Simulation summary

| Formula | Symmetry | Case | Functional | Remark | Result |
|---|---|---|---|---|---|
| AgMg₂GeTe₄ | I4̄2m, tetragonal | neutral Ge vacancy (V_Ge), 32-atom host supercell | GGA-PBEsol | - | DOS within ~0.4 eV of EF 0.241 states/eV per atom |
| CoTeS₂ | R3̄m, rhombohedral | substitutional P on the S site (P_S), with 7.14% phosphorus | MVS | doubtful: the cells may differ in a second way, such as a distortion that only some of them made, so their differences needn't come from the stated change | DOS within ~0.4 eV of EF 0.338 states/eV per atom |
| AlIn₅N₂As₄ | P3m1, trigonal | neutral N vacancy (V_N) (4-fold site), 36-atom host supercell | r²SCAN | - | DOS within ~0.4 eV of EF 0.152 states/eV per atom |
| La5Zn3 | P4/mmm | Al substituting for Zn (site 1 of 2), 1 in 12 | r²SCAN | - | DOS within ~0.4 eV of EF 0.989 states/eV per atom |
| WTa₂Se₂Te₄ | P3m1, trigonal | - | OFR2 | - | DOS within ~0.4 eV of EF 0.564 states/eV per atom |
| Zr₁₀FeSb₅ (zirconium iron antimonide) | C2, monoclinic | neutral Sb vacancy (V_Sb) (next to 2 Fe and 8 Zr), 32-atom host supercell | LDA | - | DOS within ~0.4 eV of EF 1.034 states/eV per atom; spin polarisation near the Fermi level 0.08 %; largest single-site spin moment (m_max) 2.002 Bohr magnetons |
| BaPtGe3 | I4mm | Bi substituting for Ge (5-fold site), 1 in 15 | HSE | - | DOS within ~0.4 eV of EF 0.286 states/eV per atom |
| YRuRh2C | Cmmm | Ag substituting for Rh, 1 in 12 | GGA-PBEsol | - | DOS within ~0.4 eV of EF 0.490 states/eV per atom |
| Ca₂Ni₄AlSi₃ (calcium nickel aluminum silicide) | C222, orthorhombic | - | HSE | - | DOS within ~0.4 eV of EF 0.468 states/eV per atom |
| Mg-La-Pt compound Mg₂LaPt | Cmcm, orthorhombic | - | r²SCAN | - | DOS within ~0.4 eV of EF 0.534 states/eV per atom; Voigt–Reuss–Hill shear modulus 30.21 GPa; aggregate Young's modulus Y (VRH) 78.34 GPa; VRH Poisson's ratio 0.297; isotropic aggregate VP 3.929 km/s; polycrystalline transverse sound velocity 2.112 km/s |
| Zr₈ZnN₄ (zirconium zinc nitride) | P1̄, triclinic | - | HSE | - | DOS within ~0.4 eV of EF 0.420 states/eV per atom |
| Ta₂NbMoSe₈ (tantalum niobium molybdenum selenide) | Imm2, orthorhombic | - | r²SCAN | - | DOS within ~0.4 eV of EF 0.570 states/eV per atom |
| BaPd5 | P6/mmm | Zn substituting for Pd (8-fold site), 1 in 30 | HSE12 | - | DOS within ~0.4 eV of EF 0.499 states/eV per atom |
| Pt₃HfS₃Se₅ | Cm, monoclinic | neutral Pt vacancy (V_Pt) (site 2 of 3), 24-atom host supercell | rVV10 | doubtful: it relaxed to a cell whose proportions differ from the given one's by over 8% | DOS within ~0.4 eV of EF 0.306 states/eV per atom |
| Ni₃ZnSi₂ (nickel zinc silicide) | P6/mmm, hexagonal | neutral Zn vacancy (V_Zn), 36-atom host supercell | WC | - | DOS within ~0.4 eV of EF 0.457 states/eV per atom |
| Sn₂Hf₂S₅Te₃ | Cm, monoclinic | - | LDA | - | DOS within ~0.4 eV of EF 0.225 states/eV per atom |